## monoclinic SnGe5Se3Te2S (Cm, monoclinic)
DFT-PBEsol results
remark: doubtful: the gap is so narrow that the bands may be inverted
mh* (harmonic average over directions): 0.160 m_e

## monoclinic ordered BiSbS1.5Te1.5 (Pm, monoclinic), 2D form, 2 monolayers
rVV10 results
remark: doubtful
mh* (harmonic average over directions): 0.568 m_e

## rhombohedral CaMgSbI (R-3m, rhombohedral), 2D form, 1 ML
rMS-RPBEl results
mh* (harmonic average over directions): 0.311 m_e

## trigonal InGeTe3 (P-31m, trigonal)
HISS results
remark: doubtful
mh* (harmonic average over directions): 0.292 m_e

## monoclinic ordered MgGe0.5Si0.5O3 (P21/c, monoclinic)
DFT-PBEsol results
mh* (harmonic average over directions): 1.544 m_e
modulus of rigidity (Hill average): 139.1 GPa
polycrystalline Young's modulus (Hill): 344.6 GPa
Poisson's ratio (Voigt–Reuss–Hill average): 0.238
vL (polycrystal): 9.310 km s⁻¹

## monoclinic YSc2N3 (P21/m, monoclinic)
DFT-r2SCAN results
mh* (harmonic average over directions): 0.363 m_e

## monoclinic Pb2HgS2I2 (C2/m, monoclinic)
TM results
mh* (harmonic average over directions): 6.934 m_e

## monoclinic Al2Ga4Te3S3 (Cm, monoclinic)
r2SCAN+D3(BJ) results
mh* (harmonic average over directions): 0.576 m_e

## Ag2TeI6 (P-31m)
r2SCAN+D3(BJ) results
remark: doubtful
mh* (harmonic average over directions): 0.857 m_e

## monoclinic ThTlTe2Br (P21/m, monoclinic)
DFT-r2SCAN results
mh* (harmonic average over directions): 0.672 m_e

## orthorhombic WSSe (Pnnm, orthorhombic), 2D form, 2 monolayers
r2SCAN+D3(BJ) results
mh* (harmonic average over directions): 1.059 m_e

## orthorhombic ScOBr (Pmmn, orthorhombic), 2D form, 2 monolayers
rVV10 results
mh* (harmonic average over directions): 1.129 m_e

## rhombohedral CdIn4P4Se (R3m, rhombohedral)
mBEEF results
mh* (harmonic average over directions): 0.211 m_e

## monoclinic Si4SOSe6 (Cm, monoclinic)
DFT-r2SCAN results
mh* (harmonic average over directions): 1.992 m_e

## HgTeCl (P-1), sheet, 1 layer
r2SCAN+D3(BJ)+SOC results
mh* (harmonic average over directions): 0.276 m_e

## tetragonal AgBGeO4 (I-4, tetragonal)
LAK results
remark: doubtful
mh* (harmonic average over directions): 3.385 m_e

## rhombohedral Be3HgTeS3 (R3m, rhombohedral)
DFT (LDA) results
mh* (harmonic average over directions): 0.311 m_e

## orthorhombic In2GaP2Sb (Imm2, orthorhombic)
DFT-PBEsol results
mh* (harmonic average over directions): 0.064 m_e
modulus of rigidity (Hill average): 32.32 GPa
polycrystalline Young's modulus (Hill): 82.55 GPa
Poisson's ratio (Voigt–Reuss–Hill average): 0.277
Vickers hardness predicted by an empirical model: 4.880 GPa

## monoclinic KHfO3 (C2/m, monoclinic)
TASK results
remark: doubtful
mh* (harmonic average over directions): 4.037 m_e

## monoclinic ordered ZnSi0.25Ge0.75O3 (Cm, monoclinic)
DFT-PBEsol results
remark: doubtful
mh* (harmonic average over directions): 1.961 m_e

## tetragonal Na5HCl4 (I4/mmm, tetragonal)
PBEsol+D3(BJ) results
mh* (harmonic average over directions): 2.921 m_e

## tetragonal Rb2PdI6 (I4/m, tetragonal)
DFT-PBEsol results
remark: doubtful: it relaxed to a cell whose proportions differ from the given one's by over 8%
mh* (harmonic average over directions): 0.602 m_e
modulus of rigidity (Hill average): 3.39 GPa
polycrystalline Young's modulus (Hill): 9.42 GPa
elastic modulus C11: 26.75 GPa
elastic modulus C12: 3.98 GPa

## monoclinic ZnGa2Se3Te (C2, monoclinic)
TASK results
mh* (harmonic average over directions): 0.386 m_e

## monoclinic BaCuCrS3 (P21/m, monoclinic)
DFT-HSE06 results
remark: doubtful
mh* (harmonic average over directions): 0.919 m_e

## monoclinic Sr3Ga2P4 (C2/c, monoclinic)
DFT-PBEsol results
mh* (harmonic average over directions): 0.308 m_e

## triclinic BiTeSeCl4 (P-1, triclinic)
vdW-DF-cx results
remark: doubtful
mh* (harmonic average over directions): 2.333 m_e

## monoclinic ordered Hg0.5Zn0.5S (Cm, monoclinic)
GAM results
mh* (harmonic average over directions): 0.314 m_e

## monoclinic CoCl3 (C2/m, monoclinic), 2D form, 3 monolayers
rVV10 results
remark: doubtful
mh* (harmonic average over directions): 2.597 m_e

## triclinic Zr2PdS6 (P-1, triclinic)
DFT-r2SCAN results
mh* (harmonic average over directions): 0.676 m_e

## triclinic Li2ZnSiSeSTe2 (P1, triclinic)
DFT-r2SCAN results
remark: doubtful
mh* (harmonic average over directions): 0.850 m_e

## PbCdSe2 (P63mc)
DFT-r2SCAN results
mh* (harmonic average over directions): 1.266 m_e

## InBN2 (I-42d)
DFT-PBEsol results
remark: doubtful
mh* (harmonic average over directions): 0.874 m_e